{"compound": "methyl-terminated amorphous SiO2 with residual OH (2.8 Si-CH3 and 1.4 OH per nm²), a model of SiOCH", "system": "reaction OH* + toluidine → C7H8N* + H2O (toluidine = p-toluidine), cell footprint 1.45 nm², gas pressure set to 10 Pa", "method": "transition-state theory on HSE06-D3(BJ)//r2SCAN+rVV10", "remark": "not checked against measurements; one patch of a glass that a learned potential made; the slab may have a lower form", "Arrhenius activation energy for desorption of the gaseous product at 250 °C [eV]": 0.21, "log10[k_des(product) (s⁻¹)] at 250 °C": 12.4}
{"compound": "a-HfO2 slab with 6.7 surface OH per nm²", "system": "reaction CH3S* + H* → MeSH at a full inhibitor layer of methanethiol (bound by MeSH + OH* → CH3S* + H2O; 3.3 per nm²), in-plane cell area 1.19 nm²", "method": "transition-state theory on HSE06-D3(BJ)//r2SCAN+rVV10", "remark": "r2SCAN+rVV10 missed its lab check on layers' densities and losses; one patch of a glass that a learned potential made; with estimated vibrations", "Arrhenius activation energy for desorption of the gaseous product at 250 °C [eV]": 1.38, "log10[k_des(product) (s⁻¹)] at 250 °C": 3.7}
{"compound": "a-Al2O3 slab with 7.2 surface OH per nm²", "system": "reaction O-H* + Si2H6 → O-SiH3* + SiH4, cell footprint 1.11 nm², gas pressure set to 10 Pa", "method": "transition-state theory on ωB97M-V//r2SCAN+rVV10", "remark": "not checked against measurements; one patch of a glass that a learned potential made; other bonds change too; the slab has a lower form", "Arrhenius activation energy for desorption of the gaseous product at 250 °C [eV]": 0.18, "log10[k_des(product) (s⁻¹)] at 250 °C": 11.9}
{"compound": "amorphous Si3N4 surface with 4.3 NH2 nm⁻² and 4.3 NH nm⁻²", "system": "reaction N-H* + TiBr4 → N-TiBr3* + HBr, cell footprint 1.16 nm², gas pressure set to 10 Pa", "method": "transition-state theory on r2SCAN+rVV10", "remark": "not checked against measurements; its edge-sharing tetrahedra may be unusually reactive; one patch of a glass that a learned potential made; the adsorbed by-product has given its proton to another atom; the slab has a lower form", "Arrhenius activation energy for desorption of the gaseous product at 250 °C [eV]": 0.57, "log10 of the prefactor of desorption of the gaseous product in s⁻¹ at 250 °C": 16.2, "log10[k_des(product) (s⁻¹)] at 250 °C": 10.7}
{"compound": "OH-terminated a-WO3 (4.1 OH/nm²) as a model for tungsten native oxide", "system": "reaction O-H* + RuCpEt(CO)2 → O-Ru(C5H5)(CO)2* + C2H6 (RuCpEt(CO)2 = dicarbonyl(cyclopentadienyl)(ethyl)ruthenium), cell footprint 1.46 nm², gas pressure set to 10 Pa", "method": "transition-state theory on optB88-vdW//r2SCAN+rVV10", "remark": "not checked against measurements; one patch of a glass that a learned potential made", "Arrhenius activation energy for desorption of the gaseous product at 250 °C [eV]": 0.28, "log10[k_des(product) (s⁻¹)] at 250 °C": 11.1}
{"compound": "a-TiO2 slab with 4.1 surface OH per nm²", "system": "reaction O-H* + Mo(NtBu)2(NMe2)2 → O-Mo(NtBu)2(NMe2)* + HNMe2 (Mo(NtBu)2(NMe2)2 = bis(tert-butylimido)bis(dimethylamido)molybdenum), cell footprint 1.46 nm², gas pressure set to 10 Pa", "method": "transition-state theory on r2SCAN+rVV10", "remark": "not checked against measurements; one patch of a glass that a learned potential made; with estimated vibrations", "Arrhenius activation energy for desorption of the gaseous product at 250 °C [eV]": 1.60, "log10 of the prefactor of desorption of the gaseous product in s⁻¹ at 250 °C": 17.0, "log10[k_des(product) (s⁻¹)] at 250 °C": 1.6}
{"compound": "Cu2O(100) with 5.6 bridging OH per 100 Å² (model for the native oxide on copper)", "system": "reaction O-H* + Ru(dmpd)2 → O-Ru(dmpd)* + Hdmpd (Ru(dmpd)2 = bis(2,4-dimethylpentadienyl)ruthenium), cell footprint 1.43 nm², gas pressure set to 10 Pa", "method": "transition-state theory on r2SCAN+rVV10", "remark": "not checked against measurements", "Arrhenius activation energy for desorption of the gaseous product at 250 °C [eV]": 0.98, "log10 of the prefactor of desorption of the gaseous product in s⁻¹ at 250 °C": 19.4, "log10[k_des(product) (s⁻¹)] at 250 °C": 10.0}
{"compound": "a-Ta2O5 slab with 4.7 surface OH per nm²", "system": "reaction O-H* + Hf(OiPr)4 → O-Hf(OiPr)3* + iPrOH (Hf(OiPr)4 = tetraisopropoxohafnium), cell footprint 1.27 nm², gas pressure set to 10 Pa", "method": "transition-state theory on rev-vdW-DF2//r2SCAN+rVV10", "remark": "not checked against measurements; an upper limit; one patch of a glass that a learned potential made; the path is probably at a poor site; the slab has a lower form", "Arrhenius activation energy for desorption of the gaseous product at 250 °C [eV]": 0.45, "log10[k_des(product) (s⁻¹)] at 250 °C": 12.8}
{"compound": "a-Si2N2O surface with 1.7 NH2 nm⁻², 3.4 OH nm⁻² and 3.4 NH nm⁻²", "system": "reaction Ru(tmm)(CO)3 → Ru(tmm)(CO)2* + CO (Ru(tmm)(CO)3 = tricarbonyl(trimethylenemethane)ruthenium) at a full inhibitor layer of (dimethylamino)trimethylsilane (bound by SiMe3(NMe2) + H* → SiC3H9* + C2H7N; 2.5 per nm²), cell footprint 1.18 nm², gas pressure set to 10 Pa", "method": "transition-state theory on optB88-vdW//r2SCAN+rVV10", "remark": "not checked against measurements; a spectator ligand has slipped on or left its metal; its edge-sharing tetrahedra may be unusually reactive; one patch of a glass that a learned potential made; the slab has a lower form; with estimated vibrations", "Arrhenius activation energy for desorption of the gaseous product at 250 °C [eV]": 0.14, "log10[k_des(product) (s⁻¹)] at 250 °C": 12.0}